First-principles data

TeO3, chlorine-for-oxygen substitution in a sheet, 1/24 substitution
functional: PBEsol+D3(BJ)
remark: doubtful: the moment doesn't fit the electron count, so bands are partly filled on this k-mesh
M_tot per cell: 0.500 μB
largest atomic spin magnetic moment: 0.049 μB

SiO2 (Ibam, no. 72), cadmium-for-silicon substitution (site 2 of 2), 16.7% Cd doping
functional: DFT (r2SCAN)
M_tot per cell: 2 μB
largest atomic spin magnetic moment: 0.597 μB

λ-MnO2, neutral fluorine interstitial defect, simulation box of 24 atoms
functional: DFT (PBEsol)
remark: not the ground state
M_tot per cell: 23 μB
largest atomic spin magnetic moment: 2.577 μB

Cs2WO2F4 (C2/m, no. 12), nitrogen-for-oxygen substitution, 1/8 substitution
functional: WC
M_tot per cell: 1 μB
largest atomic spin magnetic moment: 0.821 μB

NbMoCo8Al2 (P3m1), neutral Al vacancy (next to 3 Al, 12 Co and 1 Nb), 36-atom cell
functional: DFT (r2SCAN)
remark: doubtful
M_tot per cell: 40.43 μB

Li2TeI6, neutral lithium vacancy defect in a sheet, simulation box of 63 atoms
functional: DFT-LDA
M_tot per cell: 1 μB
largest atomic spin magnetic moment: 0.104 μB

CsK2Br3 (P-3m1, no. 164), selenium-for-bromine substitution (next to 6 K), 1/12 substitution
functional: r2SCAN+rVV10
M_tot per cell: 1 μB
largest atomic spin magnetic moment: 0.813 μB

VRu2Si (P4/mmm), Mo substituting for V, 1 in 8
functional: r2SCAN+rVV10
M_tot per cell: 7.984 μB
largest atomic spin magnetic moment: 1.275 μB

Hf3TiS7Se (Cm), neutral S vacancy (site 3 of 7), 36-atom cell
functional: r2SCAN+rVV10
M_tot per cell: 2 μB
largest atomic spin magnetic moment: 0.591 μB

Bi2Sb2SeTe5 (C2/m, no. 12), neutral antimony vacancy defect, simulation box of 40 atoms
functional: HSE06+D3(BJ)
remark: doubtful
M_tot per cell: 0.243 μB
largest atomic spin magnetic moment: 0.034 μB

Ba3NiO4 (R-3c, no. 167), hydrogen-for-oxygen substitution (next to 1 Ni), 1/16 substitution
functional: PBEsol+U
M_tot per cell: 7 μB
largest atomic spin magnetic moment: 1.472 μB

GeSi7 (P-4m2, no. 115), neutral germanium vacancy defect, simulation box of 64 atoms
functional: DFT (r2SCAN)
remark: doubtful
M_tot per cell: 0.250 μB
largest atomic spin magnetic moment: 0.021 μB

CdIn2GeO6 (R3, no. 146), neutral indium vacancy defect (site 1 of 2), simulation box of 40 atoms
functional: DFT (r2SCAN)
M_tot per cell: 2.999 μB
largest atomic spin magnetic moment: 0.533 μB

Cs8SeCl5Br2 (P2/m, no. 10), two widely spaced dopants
functional: DFT (r2SCAN)
M_tot per cell: 2 μB
largest atomic spin magnetic moment: 0.872 μB
E_int of the pair (< 0 for attraction): 0.005 eV

Li7TaO6 (R3), Co substituting for Li (site 1 of 3), 1 in 14
functional: r2SCAN+rVV10
M_tot per cell: 2 μB
largest atomic spin magnetic moment: 1.927 μB

Li3TaO4 (P2/c, no. 13), neutral lithium vacancy defect (site 1 of 6), simulation box of 48 atoms
functional: SCAN
M_tot per cell: 1 μB
largest atomic spin magnetic moment: 0.544 μB

CaAl2O4 (P21/m, no. 11), manganese-for-calcium substitution, 1/4 substitution
functional: r2SCAN+rVV10
M_tot per cell: 5 μB
largest atomic spin magnetic moment: 4.444 μB

Ni6ZnSn (P-6m2, no. 187), neutral antisite zinc on the nickel sublattice (site 1 of 2), simulation box of 24 atoms
functional: DFT (PBEsol)
remark: doubtful
M_tot per cell: 0.000 μB

Ba3SrFe2O9 (P-3m1, no. 164), neutral iron vacancy defect, simulation box of 45 atoms
functional: DFT (r2SCAN)
remark: not the ground state
M_tot per cell: 20 μB
largest atomic spin magnetic moment: 2.422 μB

Mo3S3Se2Te (P3m1), neutral Te interstitial, 36-atom cell
functional: r2SCANh
M_tot per cell: 0.000 μB
largest atomic spin magnetic moment: 0.001 μB

Mg2Mo3O8 (P63mc, no. 186), iron-for-magnesium substitution (4-fold site), 1/4 substitution
functional: DFT (r2SCAN)
M_tot per cell: 4.034 μB

Ca2FeSbO6 (P21/c), neutral He interstitial, 40-atom cell
functional: DFT (r2SCAN)
remark: not the ground state
M_tot per cell: 20 μB
largest atomic spin magnetic moment: 4.060 μB

LiZn2GaO4 (I-42m, no. 121), neutral antisite lithium on the zinc sublattice, simulation box of 32 atoms
functional: DFT (r2SCAN)
remark: doubtful: the moment doesn't fit the electron count, so bands are partly filled on this k-mesh
M_tot per cell: 0.545 μB
largest atomic spin magnetic moment: 0.071 μB

Sr2ZrGeO6 (Fm-3m), Al substituting for Ge, 1 in 4
functional: DFT (r2SCAN)
remark: doubtful
M_tot per cell: 0.330 μB
largest atomic spin magnetic moment: 0.030 μB

rock-salt MgSe, iridium-for-magnesium substitution, 1/16 substitution
functional: DFT (PBEsol)
remark: doubtful
M_tot per cell: 0.328 μB
largest atomic spin magnetic moment: 0.145 μB

wolframite-type ScTaO4, silver-for-scandium substitution, 1/4 substitution
functional: optB86b-vdW
M_tot per cell: 1.991 μB
largest atomic spin magnetic moment: 0.727 μB

LaIn2BiTe4 (P2/m, no. 10), titanium-for-bismuth substitution, 1/4 substitution
functional: hybrid DFT (HSE06)
remark: doubtful: the moment doesn't fit the electron count, so bands are partly filled on this k-mesh
M_tot per cell: 2 μB
largest atomic spin magnetic moment: 1.377 μB

Fe2P2O7 (C2/m, no. 12), germanium-for-phosphorus substitution, 1/6 substitution
functional: DFT (r2SCAN)
M_tot per cell: 25 μB
largest atomic spin magnetic moment: 3.701 μB

In3Al5PAs7 (Pm), neutral In vacancy (site 2 of 3), 32-atom cell
functional: DFT (PBEsol)
remark: doubtful
M_tot per cell: 0.213 μB
largest atomic spin magnetic moment: 0.041 μB

Mg2HgZnTe4 (P-4m2, no. 115), gallium-for-zinc substitution, 1/4 substitution
functional: MS-PBEl
remark: doubtful: the moment doesn't fit the electron count, so bands are partly filled on this k-mesh
M_tot per cell: 0.500 μB
largest atomic spin magnetic moment: 0.124 μB

enargite-type Cu3PS4, antimony-for-sulfur substitution (site 2 of 3), 3.12% Sb doping
functional: DFT (PBEsol)
remark: doubtful
M_tot per cell: 0.247 μB
largest atomic spin magnetic moment: 0.034 μB

ZnIrF6 (R-3, no. 148), niobium-for-iridium substitution, 1/4 substitution
functional: DFT (r2SCAN)
M_tot per cell: 2 μB
largest atomic spin magnetic moment: 0.401 μB